Calculated properties

Calculations on a (110)-oriented cubic CoPtSi surface (F-43m, No. 216) (5.8 Å thick film) with r2SCAN yield a magnetization M of 0.4 μ_B/atom.